Calculated properties

Q: What does r²SCAN give for SmPtF7 (P21/c)?
A: The electron effective mass along a direction 12° from [001] is 4.4 mₑ, the effective electron mass at 12° to the a* axis is 15 mₑ and the conduction-band effective mass along b is 22 mₑ.

Task: estimate the r²SCAN result for monoclinic CoMgZn11 (C2/m, #12).
Answer: Co 3d projected DOS at the Fermi level (states/eV per Co atom) 1.20 and Zn 3d projected DOS at the Fermi level (states/eV per Zn atom) 0.008

Q: What does r²SCAN give for Sr3AgAl3 (C2/m)?
A: The unscreened Drude plasma energy is 2.65 eV, the minimum Drude plasma frequency over polarization directions is 1.85 eV, the position of the lowest plasmon resonance is 10.58 eV, the LSPR quality factor −ε′/ε″ (λ = 633 nm) is 0.29, the solar absorptance αs (opaque) is 43 % and the daylight transmission at 10 nm thickness is 36 %.

Q: What does r²SCAN give for Ti3Fe8Ga (R3m)?
A: The atomic volume is 13.1 A^3/atom.

Task: estimate the r²SCAN+U+rVV10 result for Li2Fe2Cl7 (C2/m).
Answer: largest on-site spin moment (sphere-integrated) 3.71 Bohr magnetons

Q: What does r²SCAN+rVV10 give for monoclinic MgNp2Rb2Se6 (C2/m, #12)?
A: The occupied Se 4p band centre relative to the VBM is -1.54 eV.

Task: estimate the r²SCAN result for tetragonal Rh6SnW (P4/mmm, #123).
Answer: W 5d PDOS per atom integrated over occupied states 4.7, EF-referenced center of mass of the occupied W 5d partial DOS -3.58 eV, Rh 4d PDOS per atom integrated over occupied states 8.2, EF-referenced center of mass of the occupied Rh 4d partial DOS -2.93 eV, Sn 5s PDOS per atom integrated over occupied states 1.4 and EF-referenced center of mass of the occupied Sn 5s partial DOS -8.16 eV

Q: What does r²SCAN give for orthorhombic B4PuRu (Cmmm, #65)?
A: The B 2p PDOS per atom integrated over occupied states is 2.3 and the EF-referenced center of mass of the occupied B 2p partial DOS is -4.54 eV.

Q: What does r²SCAN+rVV10 give for tetragonal osmium tetroxide (OsO4) (I-42m, #121)?
A: The ∂Eg/∂p is -90.6 meV/GPa, the calculated band-gap deformation potential dE_g/d ln V is 1.44 eV, the calculated logarithmic volume derivative of the minimum direct bandgap is 1.62 eV and the bulk modulus B is 15.9 GPa.

Q: What does r²SCAN give for orthorhombic Nb5Ru (Cmmm, #65)?
A: The shear modulus μ is 74.1 GPa, the elastic modulus (E) is 198 GPa, the Poisson's ratio (μ) is 0.34, the density is 9.15 g/cm3, the bulk modulus B is 202 GPa and the universal elastic anisotropy (AU) is 0.43.

Task: estimate the r²SCAN result for Ta3V8Pt (R3m).
Answer: L* value 82, redness (a*) -1, b* 3 and chroma C* 3

Q: What does r²SCAN give for Pd3Cu12Au (P4/mmm)?
A: The R(450 nm) is 57 %, the R(550 nm) is 64 %, the R(633 nm) is 69 % and the R(650 nm) is 70 %.

Task: estimate the r²SCAN+U result for trigonal KNiO8S2 (P-3, #147).
Answer: electron effective mass in the ab plane 7.3 mₑ and electron m* (∥ c) 6.0 mₑ

Q: What does r²SCAN give for Rb2BaPa2O7 (I4/mmm)?
A: The Rb 4p PDOS per atom integrated over occupied states is 5.9, the occupied Rb 4p band centre relative to the VBM is -9.76 eV, the Ba 5p PDOS per atom integrated over occupied states is 5.9, the occupied Ba 5p band centre relative to the VBM is -11.29 eV, the Pa 6d PDOS per atom integrated over occupied states is 1.7 and the occupied Pa 6d band centre relative to the VBM is -2.91 eV.

Q: What does r²SCAN give for rhombohedral Ag4Ca2MgSr (R-3m, #166)?
A: The unscreened Drude plasma energy is 4.32 eV, the minimum Drude plasma frequency over polarization directions is 4.15 eV, the position of the lowest plasmon resonance is 7.55 eV, the LSPR quality factor −ε′/ε″ (λ = 633 nm) is 1.1, the solar absorptance αs (opaque) is 26 % and the daylight transmission at 10 nm thickness is 39 %.

Q: What does r²SCAN+rVV10 shifted to the HSE06 gap give for tetragonal AsCaCl3Sr2 (P4/mmm, #123)?
A: The static refractive index n(0) is 2.01, the electronic contribution to the dielectric constant is 4.05, the RI at 589 nm is 2.19, the birefringence Δn at long wavelengths is 0.038, the birefringence value (Δn) at λ = 589 nm is 0.082 and the E_onset (direct absorption, α = 1/μm) is 2.40 eV.